Experiment gives unstrained TiN (rock-salt (B1), Fm-3m) a band gap of 0 eV (a metal, no gap). Calculations on δ-titanium nitride (under uniaxial strain of -1.2% in the [111] direction) with TPSS yield a computed energy band gap of 0.0 eV.

With r²SCAN, we obtain for TaHf2TiO8 (Pmmm) a computed energy band gap of 0.0 eV.